DFT results

| formula | symmetry | case | theory | remark | result |
|---|---|---|---|---|---|
| monoclinic HfO2 | P21/c | interstitial Au, net spin 0 μB at charge +3 and 1 μB at charge +2 | DD-r2SCAN | one charge is never the lowest (negative U); from an extrapolated curve; such barriers missed their lab check, and real ones can be far lower | classical electron capture barrier at charge +3 from the configuration coordinate diagram 1.19 eV |
| the reaction AlH3Cl* → AlH3* + Cl* on Al-terminated θ-CuAl2(001) | - | - | RPBE//rev-vdW-DF2 | this method puts whole depositions too far uphill | reaction energy relative to isolated adsorbed species, without coadsorbate interactions 0.02 eV |
| bulk ZnO (P63mc) in which indium occupies 6.25% of the zinc positions (impurity density 2.6×10²¹ cm⁻³) | - | periodically doped with neutral impurities, r2SCAN cell parameters from before doping, excluding SOC | TASK on r2SCAN geometries | not checked against measurements | energy shift of the top of the valence band on doping, with the cores of the host atoms lined up -0.016 eV; retained spectral weight at the valence band maximum (VBM) 87 %; VBM weight on In 0.2 %; doping-induced conduction band edge shift (aligned at the host cores) -0.432 eV; Bloch character retained by the conduction band edge 95 %; percentage contribution of indium to the conduction band minimum (CBM) 12 % |
| OH-terminated a-Al2O3 (7.2 groups/nm²) following O–H* + Ru(C5H4C2H5)2(g) → O–Ru(C5H4C2H5)* + C5H5C2H5(g) | - | reaction Ru(EtCp)* + H2 → RuH(EtCp)* + H* (with that H on an atom that held the fragment), 1.11 nm² periodic slab model | rev-vdW-DF2//r2SCAN+rVV10 | not checked against measurements; one patch of a glass that a learned potential made; the slab has a lower form | transition-state level, with the zero of energy at the separated reactants 0.61 eV; energy of the adsorbed products relative to the separated reactants 0.19 eV |
| chlorine transfer from HfNCl* to the Hf/N-terminated HfN(100) surface to give HfN* and Cl* | - | - | RPBE//rev-vdW-DF2 | the program warned about an electronic state | activation energy from the adsorbed reactant 0.66 eV |
| AlMe3 adsorbed on bare β-Ga2O3(010) | - | coverage 0.73 per nm², intact | r2SCAN+rVV10 | not checked against measurements; partly dissociated, with a bond stretched by over 18%; counts from the monomer, though the vapour can be largely dimers; the surface is metastable, as it has a lower form; at best metastable, as a reacted form is lower in r2SCAN+rVV10 | adsorption energy E_ads (negative = exothermic) -2.72 eV |
| asymmetric 61.9° grain boundary (1 -5 5)/(-7 -1 1) (Σ17) in CsCl-type IrAl | - | - | RPBE | not checked against measurements | grain boundary formation energy 1.39 J/m2 |
| O vacancy near the amorphous SiO2/amorphous InGaZnO4 interface (model 2) | - | site with 3 Ga and 1 In neighbors in amorphous InGaZnO4, 6.6 Å away from interface 1 | HSE06 | one site in one model | total spin magnetization in charge state +1 1 Bohr magnetons; d_min(Ga–Ga) across the vacancy, q = +1 3.39 angstrom; max. Hirshfeld spin per atom (Ga, q = +1) 0.31 Bohr magnetons |